DFT results

1. bixbyite indium(III) oxide [#206], Mo_In–F_i complex, charge 0, spin 1, on the In site with 6 O at a mean 2.19 Å, about C1 symmetry, nucleus: In with 6 O at 2.17 to 2.22 Å, 3.39 Å from the atom with the most spin: HSE06 (remark: the isotropic part lacks core polarization) smallest-magnitude principal value of the ¹¹⁵In hyperfine tensor 105 MHz, intermediate-magnitude principal value of the ¹¹⁵In hyperfine tensor 105 MHz, ¹¹⁵In HFC tensor principal value of greatest magnitude 109 MHz